Simulation summary

compound & symmetry & system & method & volume [A^3/atom] \\
\hline
AgCuInGaSe4 & I-4 & +1% biaxial strain in the (100) plane & DFT-r2SCAN & 24.9 \\
trigonal KIrO$_{2}$ & P$\bar{3}$m1, #164 & - & SevenNet-0 (machine-learned potential) & 14.3 \\